Computed values

DFT-HSE06 gives Fe incorporated on the Sc sublattice in cubic scandium sesquioxide (substitutional 8a site bonded to 6 O, mean bond length at the site 2.12 Å, atoms exchanged with the pure elemental phases) (remark: a hybrid suits this metal reservoir poorly; not checked against measurements) an E_form at the VBM (q = -1) of 8.71 eV. DFT-HSE06 gives W incorporated on the Zr sublattice in hafnium zirconate (HfZrO4) (Cmmm) (each chemical potential set to the energy per atom of the pure element) (remark: a hybrid suits this metal reservoir poorly; not checked against measurements) an E_form at the VBM (q = -3) of 20.66 eV.